Computed values

a ZnNi2SrF8(010) slab in Cmmm, #65 (10.5 Å thick film) was studied in PBEsol, where its magnetization M equals 0.33 μB/atom. Within PBEsol, a VZnO3(100) slab in Pnma, #62 (10.2 Å thick film) is found to have an E_surf of 0.80 J/m2. Within vdW-DF3-opt2, a ZnYMg(10-10) slab in P-62m, #189 (19.3 Å thick film) (remark: doubtful: it includes the strain energy of another functional's geometry) is found to have an E_surf of 1.33 J/m2. The (110) surface of CuPtSb in Cmce (9.8 Å film) was studied in r2SCAN, where its avg. NN distance r_NN equals 2.591 Å, its z_max − z_min of the slab's atomic positions equals 8.195 Å and its minimum distance between any two atoms equals 2.534 Å. A neutral cobalt antisite on the nickel site (next to 4 Co and 8 Ni) in CuNi6Co in P4/mmm, #123 (32-atom supercell, elemental reference states) was studied in PBEsol, where its ΔE_f equals -0.02 eV. ThBa2Li2S5 in C2/m, #12 was studied in SevenNet-l3i5 (machine-learned potential), where its incompressibility equals 37 GPa. Within r2SCAN, a neutral Rh vacancy in IrRhNiAl3 in P3m1 (36-atom cell) is found to have an average nearest-neighbor outward relaxation at the defect site of -0.081 Å and a maximum atomic displacement in the host lattice of 0.104 Å. The (11-20) surface of Fe6Co in R-3 (5.2 Å film) was studied in PBEsol, where its E_surf equals 3.16 J/m2. Within WC, Cd4Al2Fe in C2/m, #12 (remark: doubtful: it includes the strain energy of another functional's geometry) is found to have a mixing energy relative to FeAl6 and FeCd6 in the Cmcm structure of 65.12 meV/atom. Within r2SCAN+rVV10, a NiMgSi(100) slab in P4/nmm, #129 (7.7 Å thick film) is found to have an electron work function of 4.44 eV. Within r2SCAN, YAl in Pm-3m is found to have a N(E) within ~0.4 eV of E_F of 0.390 states/eV per atom, a G_VRH of 39.28 GPa, a Hill-averaged Young's modulus of 98.41 GPa, an elastic modulus C11 of 87.20 GPa, an elastic modulus C12 of 55.84 GPa and an elastic modulus C44 of 71.36 GPa. Within rev-vdW-DF2, an Al2ZnLa4(10-11) slab in R-3m, #166 (8.9 Å thick film) is found to have an electron work function of 3.10 eV.